DFT results

formula, symmetry, case, method, result
NbGeP, P4/nmm, -, PET-MAD-S 1.6 (machine-learned potential), lowest optical phonon frequency at Γ (imaginary shown as negative) 118.6 cm-1
Nb2Ta, C2/m, +1.5% uniaxial strain along [100], r²SCAN, lowest optical phonon frequency at Γ (imaginary shown as negative) 146.3 cm-1
InAl7N5AsP2, Pm, [010] axis strained uniaxially by +1%, r²SCAN, lowest optical phonon frequency at Γ (imaginary shown as negative) 80.53 cm-1
CdSb2PbO6, R3, -, r²SCAN, lowest optical phonon frequency at Γ (imaginary shown as negative) 58.52 cm-1
delta-AuSn, -, [11-20] axis strained uniaxially by +0.5%, PET-OMat-S (machine-learned potential), lowest optical phonon frequency at Γ (imaginary shown as negative) 42.88 cm-1
ordered In0.5Al0.5P0.75As0.25, R3m, "+3% (0001) biaxial strain, out-of-plane dimension fixed", GFN1-xTB (tight binding), lowest optical phonon frequency at Γ (imaginary shown as negative) 30.31 cm-1
AsTe, I4/mmm, -, DFT-LDA, lowest optical phonon frequency at Γ (imaginary shown as negative) 81.47 cm-1
ScAgSe2, P-421m, -, PET-OMat-S (machine-learned potential), "lowest optical phonon frequency at Γ (imaginary shown as negative) 46.98 cm-1; mean κ_lat (T = 300 K) 1.322 W m-1 K-1; in-plane (⊥ c) lattice thermal conductivity at 300 K 1.261 W m-1 K-1; κL,c(300 K) 1.443 W m-1 K-1; Tr(κL)/3 at 300 K with zero isotopic mass variance 1.325 W m-1 K-1"